Simulation summary

- amorphous InGaZnO4 generated with a cooling rate of 270 K/ps, Ga atom (bonded to 4 O at 1.78 to 1.92 Å), defect-free, melt-quenched sample 1: LAK on r2SCAN geometries (remark: such values missed their lab check; a learned potential made the glass; the sign means little, as η is near 1) quadrupole coupling C_Q of ⁷¹Ga -18.3 MHz
- amorphous In-Ga-Zn-O (In:Ga:Zn = 1:3:2), Ga atom (bonded to 5 O; 3.19 Å from the defect) at interstitial H (charge -1; as H on metal; nearest metals In at 1.8 Å, Ga at 2.7 Å, Ga at 2.7 Å, Zn at 2.8 Å and Zn at 2.9 Å): r2SCAN meta-GGA (remark: such values missed their lab check; a learned potential made the glass; usually not the lowest form at this charge) quadrupole coupling C_Q of ⁷¹Ga 14.9 MHz, field-gradient asymmetry η 0.85
- amorphous In-Ga oxide (In:Ga = 1:5), Ga atom (bonded to 4 O; to 5 O without the defect; 2.07 Å from the defect) at an O vacancy (charge +2; the missing O was bonded to 3 Ga; nearest metals Ga at 2.0 Å, Ga at 2.1 Å, Ga at 2.5 Å, In at 3.0 Å and Ga at 3.3 Å): r2SCAN meta-GGA (remark: such values missed their lab check; a learned potential made the glass) quadrupole coupling C_Q of ⁷¹Ga -22.5 MHz, field-gradient asymmetry η 0.55
- indium gallium oxide (amorphous, 1 In per 1 Ga), Ga atom (bonded to 5 O at 1.82 to 2.17 Å), defect-free, melt-quenched sample 2: r2SCAN meta-GGA (remark: such values missed their lab check; a learned potential made the glass) quadrupole coupling C_Q of ⁷¹Ga -13.1 MHz, field-gradient asymmetry η 0.75
- amorphous Ga2O3, Ga atom (bonded to 4 O and 1 H; to 4 O without the defect; 1.85 Å from the defect) at interstitial H (charge -1; as H on metal; nearest metals Ga at 1.6 Å, Ga at 1.9 Å, Ga at 2.8 Å, Ga at 2.9 Å and Ga at 2.9 Å): r2SCAN meta-GGA (remark: such values missed their lab check; a learned potential made the glass; usually not the lowest form at this charge; the sign means little, as η is near 1) quadrupole coupling C_Q of ⁷¹Ga 10.0 MHz, field-gradient asymmetry η 0.97